Computed values

compound, space group, system, functional, remark, result
Pt2Mo-type MoNi2, -, "(110) surface plane, t_film = 4.2 Å", GGA-PBE, doubtful: it includes the strain energy of another functional's geometry, E_surf 2.12 J m-2
HfTaN2, P-6m2, "(11-20) surface, 4.5 Å film", CHGNet 0.3.0 (machine-learned potential), -, E_surf 1.20 J m-2
HgZn4As3, P4/mmm, "neutral As-on-Hg antisite, 32-atom cell, from the pure elements", PET-MAD-S 1.6 (machine-learned potential), -, E_form 1.69 eV
Cd4SSe2Te, P3m1, "Hg substituting for Cd (next to 1 S and 3 Se), 1 in 16", PBE+D3(BJ), -, energy of substitution 0.89 eV
ScInN2, Pmmn, -, DFT-LDA, -, electron band mass 0.67 m0
ordered Sn0.125Ge0.625Si0.25, P3m1, "B-on-Si substitution (site 2 of 2), site fraction 1/8", GGA-PBEsol, -, energy of substitution 0.97 eV
WP (tungsten phosphide), P-6m2, "(11-20) surface plane, t_film = 8.0 Å", revPBE, doubtful: it includes the strain energy of another functional's geometry, E_surf 2.30 J m-2
ordered Ge0.5Si0.5C, R3m, "In-on-Si substitution, site fraction 1/7", SCAN, -, computed maximum gap around the Fermi energy 0.462 eV; computed highest occupied to lowest unoccupied eigenvalue gap 0.000 eV
ordered PtGe0.5Si0.5, Pmc2_1, "(010) surface plane, t_film = 18.3 Å", GGA-PBEsol, -, DOS within ~0.2 eV of EF 0.377 states/eV per atom
Tl2WCl6, Fm-3m, "neutral H interstitial, 36-atom cell, from the pure elements", r2SCAN+SOC, -, E_form 3.21 eV
Si2N2O, Cmc21, "(010) surface, 8.3 Å film", HSE06@PBE, -, computed Eg^dir 4.590 eV
rocksalt zirconium nitride, -, "(110) surface plane, t_film = 14.5 Å", GGA-PBE, -, DOS within ~0.2 eV of EF 0.345 states/eV per atom